Computed values

1. amorphous Y31Si24Zr24Hf21 oxide: r2SCAN with HSE06's shift (remark: a learned potential made the glass) computed Tauc gap 5.57 eV, refractive index at 633 nm 1.948
2. tantalum barium titanium zirconium oxide glass (Ba/(Ta+Ba+Ti+Zr) = 0.19, Ti/(Ta+Ba+Ti+Zr) = 0.17, Zr/(Ta+Ba+Ti+Zr) = 0.12): r2SCAN+rVV10 (remark: a learned potential made the glass) density 6.502 g/cm³, Young's modulus 85.7 GPa, mean coordination of the cations 6.28, mean bond length 2.205 Å, formation energy -3.24 eV/atom
3. amorphous Sb23Ge14As5S58: r²SCAN (remark: a learned potential made the glass) static dielectric constant 13.4
4. Ti-Si-O glass (cation ratio Ti:Si = 89:11): r2SCAN with HSE06's shift (remark: a learned potential made the glass) computed Tauc gap 4.05 eV, refractive index at 633 nm 2.295